Within DFT (r2SCAN), Sc3ZrO6 in P21/m, no. 11 (temperature: 300 K) (remark: metallic, and in good metals electrons carry most of the heat; the lattice part leaves out scattering by electrons, so may be too high) is found to have an a-axis lattice thermal conductivity of a single 100 nm grain of 4.5 W m⁻¹ K⁻¹, a phonon thermal conductivity in the b direction inside one 100 nm grain of 10 W m⁻¹ K⁻¹ and an intragranular κ_lat along the c axis (grain size 100 nm) of 5.6 W m⁻¹ K⁻¹.